With VASP (PBEsol, Makov-Payne), we obtain for threefold vacancy beside Mg in polar HfO2 at Δμ(O) = −4.5 eV (remark: Fermi level 2 eV below the conduction edge) a formation energy of the defect of 2.00 eV.